Simulation summary

amorphous InGaZnO4 with a low mass density of 5.24 g cm⁻³, O atom (bonded to 1 In and 3 Zn at 1.92 to 2.38 Å), melt-quench model no. 3, without defects
functional: HSE06 on r2SCAN geometries
remark: such values missed their lab check; a learned potential made the glass; the sign means little, as η is near 1
quadrupole coupling C_Q of ¹⁷O: -4.25 MHz